First-principles data

PET-MAD-S 1.6 (machine-learned potential) run on orthorhombic TaRuSi (010) surface [Pnma], 3.8 Å slab finished: surface formation energy = 2.73 J/m2
DFT-HSE06 run on Ba2ZnAl2 [Immm], (010) surface, 10.3 Å film (remark: doubtful: it includes the strain energy of another functional's geometry) finished: surface formation energy = 0.72 J/m2
DFT-PBEsol run on rhombohedral Ba2RhNi (11-20) surface [R3m], 6.4 Å slab finished: surface formation energy = 0.72 J/m2
DFT (LDA) run on SnGe3Se3Te [R3m], (11-20) surface, 4.0 Å film (remark: doubtful: it includes the strain energy of another functional's geometry) finished: surface formation energy = 0.36 J/m2
DFT-PBEsol run on hexagonal PtAu3 (11-20) surface [P-6m2], 4.2 Å slab finished: surface formation energy = 1.52 J/m2
DFT-PBEsol run on monoclinic CaLaO4 (010) surface [Cm], 8.0 Å slab finished: surface formation energy = 0.77 J/m2
PBEsol+D3 run on orthorhombic Al5P2AsSb2 (100) surface [Imm2], 8.2 Å slab (remark: doubtful: it includes the strain energy of another functional's geometry) finished: surface formation energy = 0.91 J/m2
r²SCAN+rVV10 run on monoclinic Co2Pd3Ni4 (110) surface [C2/m], 10.2 Å slab (remark: doubtful: it includes the strain energy of another functional's geometry) finished: surface formation energy = 2.50 J/m2
DFT-r2SCAN run on cubic Ir6Al2B (111) surface [Fm-3m], 13.6 Å slab finished: surface formation energy = 2.37 J/m2
HSE12s run on trigonal CsYSnCl6 (11-20) surface [P312], 14.3 Å slab (remark: doubtful: it includes the strain energy of another functional's geometry) finished: surface formation energy = 0.15 J/m2
HSEsol+SOC run on tetragonal BaZnTiSe4 (100) surface [P4/nbm], 12.2 Å slab (remark: doubtful: it includes the strain energy of another functional's geometry) finished: surface formation energy = 0.23 J/m2
DFT-PBEsol run on orthorhombic MoRu6Al5 (001) surface [Immm], 6.3 Å slab finished: surface formation energy = 2.51 J/m2
PET-OMat-S (machine-learned potential) run on Sc4Au2CuGa [R-3m], (11-20) surface, 9.4 Å film finished: surface formation energy = 1.06 J/m2
rev-vdW-DF2 run on TeSe5 [C2], (100) surface, 5.3 Å film (remark: doubtful: it includes the strain energy of another functional's geometry) finished: surface formation energy = 0.35 J/m2
DFT-r2SCAN run on tetragonal Sr2CuCrO3S (100) surface [P4/nmm], 5.8 Å slab finished: surface formation energy = 1.03 J/m2
DFT (LDA) run on monoclinic Y5Ir2 (001) surface [C2/c], 7.1 Å slab (remark: doubtful: it includes the strain energy of another functional's geometry) finished: surface formation energy = 1.48 J/m2
DFT-PBEsol run on Na3BrI2 [I4/mmm], (110) surface, 6.3 Å film finished: surface formation energy = 0.11 J/m2
PET-OMAD-S (machine-learned potential) run on rhombohedral Ge9C (11-20) surface [R3m], 5.8 Å slab finished: surface formation energy = 0.74 J/m2
DFT-HSE06 run on Cu2Al [I41/amd], (001) surface, 22.2 Å film (remark: doubtful: it includes the strain energy of another functional's geometry) finished: surface formation energy = 1.47 J/m2
vdW-DF2 run on orthorhombic NiCu5 (010) surface [Amm2], 6.3 Å slab (remark: doubtful: it includes the strain energy of another functional's geometry) finished: surface formation energy = 1.10 J/m2
DFT-HSE06 run on FeBi2 [I4/mcm], (101) surface, 4.4 Å film (remark: doubtful: it includes the strain energy of another functional's geometry) finished: surface formation energy = 0.44 J/m2
DFT-r2SCAN run on tetragonal IrPtNi3Al5 (110) surface [P4mm], 4.1 Å slab finished: surface formation energy = 1.82 J/m2
EAM (force field) run on Ni [R-3m], (10-11) surface, 10.5 Å film finished: surface formation energy = 1.51 J/m2 [experimental value: Ni (Fm-3m): mean surface energy 2.28 J/m² (solid-vapor surface)]
SevenNet-l3i5 (machine-learned potential) run on tetragonal InGa2As2Sb (100) surface [I-4m2], 6.3 Å slab finished: surface formation energy = 0.47 J/m2